Computed values

orthorhombic K3LuO9Si3 [Pmn2_1, #31] | HSE06 hybrid DFT | computed band gap: 5.52 eV